Calculated properties

Within LDA, triclinic Ge3Se2S (P-1) (remark: doubtful: it includes the strain energy of another functional's geometry) is found to have an energy relative to the composition-weighted average of GeSe and GeS in their R-3m forms of 0.737 meV/atom.